Computed values

HSE06 hybrid DFT gives In2ZnSeS3 in Cm a calculated band gap of 2.26 eV.
PBEsol+D3(BJ) gives BeMgSe2(11-20) surface in P3m1 (5.8 Å thick film) an ionization energy of 5.86 eV.
GGA-PBEsol predicts that a (111) film of WMo (about 7 Å thick, with Nb for the outermost W) has a mean distance to the nearest neighbour of 2.620 Å, a height between the outermost atoms of 6.121 Å and a distance from a replaced site to the nearest atom of the rest of the film of 2.634 Å.
vdW-DF2 gives a neutral vacant germanium site (Vac_Ge) (6-fold site) in PtIrGe2 in P21/m (32 atoms/cell) a density of states within about 0.4 eV of the Fermi level of 0.340 states/eV per atom.
PET-OMat-S (machine-learned potential) gives the (101) surface of YHf2Rh3 in P4/mmm (9.2 Å film) a surface energy of 1.72 J/m².
GGA-PBEsol predicts that a (001)-oriented film of ZnNi4O5 (thickness ≈ 7 Å, indexed as {110} in the underlying cubic cell, Fe substituted for the outermost Ni) has a mean distance to the nearest neighbour of 2.042 Å, a height between the outermost atoms of 6.016 Å and a distance from a replaced site to the nearest atom of the rest of the film of 2.042 Å.
HISS predicts that a neutral Zr vacancy in Zr3N in R-3c (32-atom cell) has a density of states within about 0.4 eV of the Fermi level of 0.550 states/eV per atom.
vdW-DF3-opt2 gives a neutral scandium antisite on the indium site (Sc_In) (site 3 of 3) in ordered Sc0.25In0.375Ga0.375N in P3m1 (48-atom simulation cell, with respect to the elemental phases) (remark: doubtful: it includes the strain energy of another functional's geometry) a formation energy of -3.72 eV.
HSE06 hybrid DFT predicts that a neutral carbon antisite on the nickel site (C_Ni) in NiCo2ScC in P4/mmm (30 atoms/cell) has a density of states within about 0.4 eV of the Fermi level of 0.350 states/eV per atom.
DD-RSH-CAM gives AuRbC2 in P4/mmm a calculated widest gap near the Fermi level of 4.098 eV and a calculated gap between filled and empty levels of 4.098 eV.
HSE06 hybrid DFT predicts that Se substituting for S (next to 1 Cd and 3 Hg) in MgCdHg6S8 in P-42m (1 in 16) (remark: doubtful: it includes the strain energy of another functional's geometry) has a substitution energy of -0.05 eV.
r2SCAN meta-GGA predicts that a neutral nickel self-interstitial (Ni_i) in Al4NiRh2 in R-3m (28-atom simulation cell, with respect to the elemental phases) has a formation energy of -1.08 eV.